Calculated properties

Task: estimate the r2SCAN+rVV10 result for Al₂CrS₄ in No. 132.
Answer: magnetic moment 0.00 μB per atom